| Crystal | Case | Functional | Remark | Segregation energy from the same sort of site in bulk NiAl (negative if bound) at the most stable site [eV] |
|---|---|---|---|---|
| phosphorus replacing aluminum at a Σ5 (310)[001] symmetrical tilt boundary in CsCl-structured NiAl | GB solute coverage = 1.29 atoms nm⁻² | DFT (r2SCAN) | not checked against measurements | -0.84 |